Computed values

When a Br(Se) center (site 4 of 4) in Pt₃S₂Se₄ [P3m1, No. 156] (6.25% Br doping) is calculated with PBE+D3(BJ), the density of states within about 0.4 eV of the Fermi energy is 0.264 states/eV per atom.